Calculated properties

SnGeSe2S2, nanosheet | PBEsol | ΔE_mix vs. isostructural 2D SnGeSe4 and 2D SnGeS4 -2.558 meV atom⁻¹
Sn2Ge2SeS7, sheet | PBE (remark: doubtful: it includes the strain energy of another functional's geometry) | ΔE_mix vs. isostructural 2D SnGeSe4 and 2D SnGeS4 0.753 meV atom⁻¹